{"formula": "AlC₂GaMn₄ (101̄0)", "sg": "P6̄m2, hexagonal", "case": "outermost layer Ga (out of Mn₂Ga), subsurface 2 Mn (out of Mn₂Al) and 2 C", "xc": "DFT (r2SCAN)", "work function [eV]": 4.36}
{"formula": "NbPd₃Zn₂ (103)", "sg": "P4/mmm, tetragonal", "case": "outermost layer NbPd₃Zn₂, subsurface NbPd₃Zn₂", "xc": "DFT (r2SCAN)", "work function [eV]": 4.66}